First-principles data

crystal  symmetry  system  functional  remark  result
monoclinic HfO₂  P2₁/c  (Va(O) + Va(Hf)) complex, on the O site with 3 Hf neighbours at a mean 2.08 Å, net spin 1 μB at charge -1 and 0 μB at charge -2  DD-r2SCAN  one charge is never the lowest (negative U)  total mass-weighted distortion ΔQ (-1/-2) 3.49 amu^½ Å; largest atom displacement on changing charge state, -1/-2 0.34 Å
amorphous mixed oxide of indium, gallium and zinc in the atomic proportions 2:1:3  -  Zn atom (bonded to 4 O; 3.94 Å from the defect) at interstitial H (charge -1; as H on metal; nearest metals Zn at 1.7 Å, Zn at 1.8 Å, Zn at 1.9 Å, Ga at 3.5 Å and In at 3.5 Å)  DFT-r2SCAN  not checked against measurements; a learned potential made the glass; usually not the lowest form at this charge; includes a lasting rearrangement of the glass; without the cell's charged background, about 0.2 eV higher per unit of positive charge; with the core hole its sign may differ  ΔE_B(Zn 1s, initial state) with respect to the pristine-film Zn average -0.57 eV; initial-state ΔBE(Zn 1s) vs. the same atom without the defect -0.14 eV
pristine (111) facet of Ir  -  ordered monolayer of the carboxylic acid C11H5F17O2 (R-COOH → RCOO* + ½ H2, R = 1H,1H,2H,2H-perfluorodecyl), 3.14 molecules per nm², 2 per cell  rev-vdW-DF2  not checked against measurements; a thicker slab probably binds a little more strongly  monolayer formation energy per molecule from the uncoated substrate and the vapor (negative values favorable) -1.38 eV; energy change per unit area on reaction of the gas with the uncoated surface (negative if energy is released) -4.4 eV/nm²
α-cristobalite SiO₂(101) slab bearing 4.9 single silanols (≡Si-OH) per square nanometer of surface  -  band of the Si-O stretch of O bonded to Si and Zn (one mode per cell) at the reacting site after the step Zn-O-H* + Hf(NMe2)4 → Zn-O-Hf(NMe2)3* + HNMe2 (earlier: ZnMe2 binds at O-H and loses Me as CH4, then H2O replaces the grafted group's Me with OH, releasing CH4), 1.6 nm² cell  rev-vdW-DF2  such values missed their lab check in r2SCAN+rVV10; the product may have lower forms  ν̃_harm 1057 cm⁻¹
half a monolayer of O in threefold-hollow sites on Mo(110), 2×1  -  band of the antisymmetric Mo-O stretch of O bonded to three Mo and Si (the lower in wavenumber of 2 such; one mode per cell) at the reacting site after the step SiMe3(NMe2) → SiMe3* + NMe2*, 1.1 nm² cell  r2SCAN+rVV10  such values missed their lab check in r2SCAN+rVV10; the product may have lower forms  ν̃_harm 368 cm⁻¹; harmonic freq. (deuterated, H → D) 352 cm⁻¹
AlN(10-10), with one OH on each top Al and one H on each top N  -  Al atom (bonded to 2 C and Cl, and to O of the surface) of intact adsorbed AlMe2Cl, coverage 1.08 per nm²  PBEsol ΔSCF on r2SCAN+rVV10 geometries  its lab check passed, but had no case like this; the surface is metastable, as it has a lower form; its calibration, in a metal, may not carry over  Al 2p3/2 binding energy (referenced to the vacuum level of the adsorbate-free surface, calibrated to one measured line) 77.78 eV
α-Al₂O₃  R3̄c  (Y(Al) + C(O)) complex, charge -1, spin 1/2, about C1 symmetry, nucleus: Al with 5 O at 1.88 to 2.07 Å and 1 C at 1.89 Å, 1.89 Å from the atom with the most spin  DD-PBE0 on HSE06 geometries  the isotropic part lacks core polarization  isotropic component of the aluminum-27 hyperfine interaction -45.4 MHz; b(²⁷Al) = (A_∥ − A_iso)/2 1.17 MHz
bixbyite In2O3  Ia-3  C on O's site next to F on O's site, charge -1, C1 symmetry, local vibrational mode: the highest of 3  HSE06 at r2SCAN's lattice  its lab check passed, but had no case like this  ν_harm 753 cm⁻¹
cubic Y₂O₃  -  Zn(Y), on the Y site with 6 O neighbours at a mean 2.28 Å, net spin 3 μB at charge +2 and 2 μB at charge +1, in a metastable form at charge +2  DFT-HSE06  the same atoms are lower as another defect; the host also self-traps holes; such energies were too low in their lab check  E_opt (vertical), hole photoionization to the valence band from charge +2 1.26 eV
ordered Mg₀.₂₅Zn₀.₇₅Se  P4̄3m  Taᵢ, an ordered alloy  DD-RSH-CAM  a lower state may be missing; spin-orbit coupling matters here, and is left out; less sure for a partly filled d or f shell; this method missed its lab check  triple donor level (+2/+3) above E_v 0.80 eV; triple donor level (+2/+3) below E_c 2.57 eV; double donor level (+1/+2) above E_v 2.62 eV; double donor level (+1/+2) below E_c 0.75 eV
a shorted capacitor of wurtzite Ga0.67Sc0.33N (0001) between Al-ended NiAl(001) electrodes  -  8 cation planes thick, ordered alloy with zigzag chains of the rarer cation, CsCl-type NiAl strained to fit the film, abrupt single-domain model  RPBE on r2SCAN+rVV10 geometries  the same calculation in r2SCAN+rVV10 missed its lab check; includes any change in the interface's bonding  n-type SBH difference between polarization states (away from minus toward the electrode) -0.94 eV
amorphous gallium-zinc oxide (5:1 Ga:Zn)  -  O atom (of a hydroxyl; neighbours Ga at 1.97 Å (which has 4 O), Ga at 2.22 Å (5 O), Zn at 2.22 Å (5 O); H at 0.972 Å; 0.97 Å from the defect) at interstitial H (charge -1; as a hydroxyl; nearest metals Ga at 2.2 Å, Zn at 2.5 Å, Ga at 2.5 Å, Ga at 2.7 Å and Ga at 3.1 Å)  DFT-r2SCAN  such values missed their lab check; a learned potential made the glass; metals trap two of the electrons; includes a lasting rearrangement of the glass; the sign means little, as η is near 1  ¹⁷O quadrupole coupling constant (C_Q) -4.90 MHz; EFG tensor asymmetry 0.99